{"formula": "bare Ru(0001)", "case": "band of the N-C stretch of CH2 bonded to N and Ru (mixed with the N-C stretch of CH3 bonded to N; one mode per cell) at the reacting site after the step NMe2* → MeN=CH2* + H* (earlier: NMe2 is adsorbed alone), 1.0 nm² cell", "xc": "rev-vdW-DF2", "remark": "the product may have lower forms", "mean length of the bonds involved in the stretch [Å]": 1.445}